{"compound": "cubic Ni", "space_group": "Fm-3m, #225", "system": "(501) surface, unreconstructed (100) vicinal", "experiment": "Ni (Fm-3m): mean surface energy 2.28 J/m²", "method": "PBEsol", "remark": "not checked against measurements", "surface energy σ [J m⁻²]": 2.8}
{"compound": "polar o-phase (Pca21) ZrO2 (010) film with 6 layers of metal ions and vacuum on both sides", "system": "polar c axis, -1.5% in-plane biaxial strain, unpassivated", "method": "r2SCAN+rVV10", "remark": "not checked against measurements; it may have no barrier to the lower form; only metastable", "surface energy σ (mean of both faces, relative to the equally strained crystal) [J m⁻²]": 2.2, "excess energy over the strain-free bulk monoclinic polymorph (P21/c) [meV per cation]": 639.7, "energy relative to the most stable structure found for this film [meV per cation]": 131, "magnitude of the vacuum-level offset between the two faces [eV]": 0.00}